First-principles data

## Ag₄SeO₄I₂ in Pna2₁
HSE06 results
calculated E_g^dir: 2.11 eV
calculated band gap with SOC: 2.04 eV
calculated lowest direct bandgap including spin-orbit interaction: 2.05 eV

## VK₂OF₅ in Cm
HSE06 results
calculated E_g^dir: 4.98 eV
calculated band gap with SOC: 4.96 eV